Computed values

[MACE-MPA-0+D3(BJ) (machine-learned potential)] ZnAl2SiP4 (I-42m): energy of formation = -0.43 eV per atom
[DFT-LDA] In2TeMoO8 (Cmmm) (remark: doubtful: it includes the strain energy of another functional's geometry): energy of formation = -1.88 eV per atom
[GGA-PBEsol] Pt3Mg2Cu (P-3m1): bulk modulus = 161 GPa
[MGGAC] B4As3P (P-43m): computed band gap = 1.76 eV
[BEEF-vdW] Zr3PtS4Se2Te2 (P1): hole mass (harmonic mean over directions) = 0.533 m_e
[r2SCAN+D3(BJ)] HfTeSe (C2/m), -0.75% biaxial strain in the (100) plane: lowest optical phonon at the zone centre (negative if imaginary) = 58.24 cm⁻¹
[SevenNet-0+D3(BJ) (machine-learned potential)] InAlO3 (R3m), -1.2% biaxial strain in the (11-20) plane: volume = 10.9 Å³ per atom
[MACE-MPA-0 (machine-learned potential)] MgGa2Zn2 (I4/mmm): volume = 18.3 Å³ per atom